crystal  symmetry  system  functional  remark  result
amorphous Ga-Zn oxide (Ga:Zn = 5:1)  -  O atom (neighbours Ga at 1.87 Å (which has 4 O), Ga at 1.87 Å (4 O), Zn at 1.97 Å (4 O); 2.53 Å from the defect) at an O vacancy (charge 0; the missing O was bonded to 2 Ga and 1 Zn; nearest metals Ga at 1.4 Å, Ga at 1.6 Å, Zn at 2.3 Å, Ga at 2.8 Å and Ga at 3.2 Å)  HSE06 on r2SCAN geometries  such values missed their lab check; a learned potential made the glass  ¹⁷O NMR quadrupolar coupling parameter C_Q 5.36 MHz; ηQ 0.41
OH on Al-terminated RuAl(100) with 13.0 O atoms per nm² preadsorbed  -  1.07 nm² cell  rev-vdW-DF2  the surface itself rearranges; an adsorbed state may be short-lived; the layer has a lower arrangement that the search missed; may include a further rebuilding of the surface  shortest O–Al bond length between adsorbate and surface 1.82 angstrom; r(O–H) within the adsorbate 0.97 angstrom
amorphous multicomponent oxide with In, Ga and Zn cations in a mole ratio of 2:3:1  -  O atom (neighbours Ga at 1.79 Å (which has 4 O), In at 2.09 Å (6 O); 3.47 Å from the defect) at an O vacancy (charge +2; the missing O was bonded to 1 In, 1 Ga and 1 Zn; nearest metals In at 2.8 Å, Zn at 2.9 Å, Ga at 3.1 Å, In at 3.3 Å and Ga at 3.5 Å), 1 eV broadening, energy scale calibrated to ZnO's measured peak  r2SCAN with half a core hole  such values missed their lab check; a learned potential made the glass; includes a lasting rearrangement of the glass  O K-edge onset energy (σ = 0.25 Mb) 531.24 eV; center of gravity of the O K-edge absorption from 528 to 548 eV 538.54 eV; X-ray absorption peak energy Ep (O K edge, 1st of 3 peaks) 534.7 eV; photon energy of O K-edge absorption peak 2 of 3 540.0 eV; O K-edge photoabsorption peak location (no. 3 of 3) 546.4 eV
antiferrodistortive strontium titanate  -  substitutional Ni on the Ti site, charge -1, spin 1/2, about C1 symmetry, nucleus: O with 1 Ti at 1.84 Å, 1 Ni at 2.05 Å and 4 Sr at 2.66 to 2.76 Å, 2.05 Å from the atom with the most spin, mean of 2 alike  r2SCAN on HSE06 geometries  some of the distortion may be the host's own  CQ(¹⁷O) -1.62 MHz; local spin population from Voronoi analysis 0.076 electrons
reaction of Si(CH3)3(OSi(OH)3) with HF in water to form Si(OH)(CH3)3 and SiF(OH)3  -  undissociated molecules at 1 mol/L in pure water, no explicit solvent  PBE0-D3(BJ)/SMD//B3LYP-D4  checked against only a few measurements; the continuum hydrates HF too weakly  change in Gibbs energy on reaction at 25 °C -26.6 kJ/mol
ZB ZnO containing aluminum dopants on 4.17% of cation sites and compensating cation vacancies at a site fraction of 2.08%  -  stress-free, one quasi-random Zn45Al2O48 cell  HSE06 on r2SCAN+rVV10 geometries  not checked against measurements  ΔE_VBM with respect to the wurtzite phase (aligned at anion sites) -0.12 eV; ΔEc relative to wurtzite (anion-aligned) -0.12 eV
Pd2Al3  P-3m1  free-standing 0.42 nm thick (11-20) film, 2 atomic layers  r2SCAN  this method missed its lab check on elements' work functions  work function 4.71 eV
Si0.5Ge0.5(100)-(2×1) with one F per dimer atom  -  etch step F2(g) → F (on a further Ge and a further Si) + F (on the site's own Si), with the surface's Ge-Si parted (the first reaction of F2 near the Si-Ge dimer bond of (*Ge)2(*GeF)SiF), near the site: one Ge atom starts bonded to F at 1.74, Si at 2.40, Si at 2.41, Si at 2.46 Å, 1.22 nm² cell  r2SCAN+rVV10  one random arrangement of the alloy; the saddle may be that of another motion  zero-point vibrational energy correction to the barrier from the adsorbed state -0.01 eV; zero-point energy correction to the transition-state energy, relative to the separated reactants 0.01 eV
aqueous cleavage of the Si-H bond of Si(OH)-H on an edge of a ten-atom cage cut from silicon and capped with H, as on a (100) face (a cluster model of silicon) by acid hydrolysis with H3O⁺  -  3 further explicit waters, etchant at 1 mol/L, direct path with no adduct  ωB97M-V/SMD//B3LYP-D4  this method missed its lab check; probably too high, as the hydronium must stay beside the bond  electronic energy of the reactant complex relative to the isolated reactants -37.9 kJ/mol; electronic energy of the transition state relative to the separated reactants (Si-O forms, Si-H breaks and H transfer) 64.4 kJ/mol; E_elec(PC) rel. to isolated reactants -79.3 kJ/mol
Mo3Al  Pm-3n  dissolved Ni, rich limits set by the pure elements or spontaneous vacancies, ignoring other compounds  optB86b-vdW on r2SCAN geometries  the same calculation in r2SCAN missed its lab check; this route is in doubt  equilibrium Ea for Mo-vacancy-assisted diffusion from the ground-state site, Mo-rich 6.44 eV; equilibrium Ea for Mo-vacancy-assisted diffusion from the ground-state site, Al-rich 5.19 eV
Nb impurity at the (11-23) symmetric tilt boundary with [1-100] tilt axis in hexagonal close-packed Ru  -  one solute atom per 0.83 nm²  PBEsol  the same calculation in r2SCAN missed its lab check  solute binding energy at the most stable site relative to a substitutional site in bulk Ru, negative if bound -0.95 eV
Si(110), H-capped at every top Si atom, with I in place of 2.4 H per nm²  -  removal of one surface atom as SiI2(g), 1.25 nm² cell  RPBE//r2SCAN+rVV10  not checked against measurements; an upper bound  lowest removal energy found among the sites, with any ligands supplied by the surface 3.91 eV